We ran DFT-PBEsol on monoclinic Sn2SiN4 (P21/m, monoclinic) and found that its mean electron mass is 0.21 m_e.
We ran TM on tetragonal sodium gallium selenide (NaGaSe2) (I4/mcm, tetragonal) and found that its mean electron mass is 0.34 m_e.
We ran HISS on Al7P2As3Sb2 (R3m) and found that its mean electron mass is 0.33 m_e.
We ran AM05 on BaSrBi2S5 (Cm) and found that its mean electron mass is 0.34 m_e.
We ran HLE16 on orthorhombic In3Al2P4N (Imm2, orthorhombic) and found that its mean electron mass is 0.17 m_e.
We ran WC on monoclinic sodium lanthanum bismuth telluride (Na2LaBiTe4) (P2/m, monoclinic) (remark: doubtful) and found that its mean electron mass is 0.24 m_e.
When GaAl3As3Sb (P3m1) is calculated with rMGGAC (remark: doubtful: the run may have ended in a false, metastable or unconverged electronic or spin state), the mean electron mass is 0.21 m_e.
We ran TASK on rhombohedral Sn2HfSiO6 (R3, rhombohedral) and found that its mean electron mass is 1.06 m_e.
When monoclinic Ba2OBrI (C2/m, monoclinic) is calculated with AM05 (remark: doubtful), the mean electron mass is 0.44 m_e.
We ran PBEsol+D3(BJ) on tetragonal K2Ca2SbBi (P4mm, tetragonal) and found that its mean electron mass is 0.61 m_e.
When monoclinic Ca4P2IBr (P2/m, monoclinic) is calculated with PBEsol+SOC (remark: doubtful), the mean electron mass is 0.43 m_e.
We ran DFT (LDA) on NaCl2F (P4/mmm) and found that its mean electron mass is 0.44 m_e.
When monoclinic silver cadmium aluminum telluride (AgCdAlTe3) (Cm, monoclinic) is calculated with r2SCAN+rVV10, the mean electron mass is 0.13 m_e.
When tetragonal zinc indium gallium selenide (ZnInGaSe4) (I-4, tetragonal) is calculated with WC, the mean electron mass is 0.10 m_e.
When tetragonal beryllium cadmium lead selenide (Be2CdPbSe4) (I-4, tetragonal) is calculated with DFT-PBEsol, the mean electron mass is 0.33 m_e.
We ran r2SCAN+D3(BJ)-ATM on Al3VO4Cl4 (Fmm2) (remark: doubtful) and found that its mean electron mass is 6.48 m_e.